First-principles data

## MnGa<sub>12</sub> (Im-3), Co<sub>Mn</sub>, site fraction 1/4
PET-OMat-S (machine-learned potential) results
substitution energy E<sub>sub</sub>: 0.0 eV

## Mg<sub>2</sub>Ga (P-62m), Pb<sub>Mg</sub> (13-fold site), site fraction 1/18
LDA results
remark: doubtful: it includes the strain energy of another functional's geometry
substitution energy E<sub>sub</sub>: 0.4 eV

## LiScTi2O6 (Pmc21), Pb substituting for Li, 1 in 4
HSE06 results
remark: doubtful: it includes the strain energy of another functional's geometry
substitution energy E<sub>sub</sub>: 5.1 eV

## 2H-NbS<sub>2</sub>, Rh<sub>Nb</sub>, site fraction 1/8
MS-B86bl results
remark: doubtful: it includes the strain energy of another functional's geometry
substitution energy E<sub>sub</sub>: 1.6 eV

## Sn2GeSi2 (C2/m), In substituting for Ge, 1 in 6
PET-OMAD-S (machine-learned potential) results
substitution energy E<sub>sub</sub>: 0.7 eV

## TaCrB<sub>4</sub> (P6/mmm), Cu<sub>Cr</sub>, site fraction 1/4
PET-OMat-S (machine-learned potential) results
substitution energy E<sub>sub</sub>: 2.1 eV

## ordered BaMg<sub>0.5</sub>Zn<sub>1.5</sub>Si<sub>2</sub> (P-4m2), In<sub>Zn</sub> (4-fold site), site fraction 1/12
HSE06 results
substitution energy E<sub>sub</sub>: -0.3 eV

## PtNiSi (P4/nmm), Ge substituting for Si, 1 in 8
HSE06 results
substitution energy E<sub>sub</sub>: 0.8 eV